Within r²SCAN, Fe2PtAu in Pmmm is found to have a logarithmic derivative of the magnetic moment with respect to volume of 0.32 and a bulk modulus of 177 GPa.